{"compound": "MoP4", "space_group": "C2/c", "method": "PBEsol", "average volume per atom [Å³ per atom]": 15.9}